DFT results

Q: What does SCAN give for BaCa2Sb2 (Cmc21) (remark: doubtful: it includes the strain energy of another functional's geometry)?
A: The energy of formation is -1.15 eV/atom.

Q: What does PET-OMat-S (machine-learned potential) give for Al5PAsSb3 (R3m)?
A: The shear modulus (Hill average) is 31.55 GPa, the Young's modulus (Hill average) is 79.63 GPa, the elastic constant C11 is 101.6 GPa, the elastic constant C12 is 34.80 GPa, the elastic constant C13 is 28.38 GPa and the elastic constant C33 is 115.9 GPa.